DFT results

Task: estimate the RPBE + defect scattering theory result for C on Si's site in CoSi2 [Fm-3m] (remark: not checked against measurements).
Answer: dilute-limit defect resistivity per at.% 22.2 μΩ cm per at.%

Q: What does LAK + defect scattering theory give for Zn on Al's site in Al3Sc [Pm-3m] (remark: not checked against measurements)?
A: The dilute-limit defect resistivity per at.% is 1.25 μΩ cm per at.%.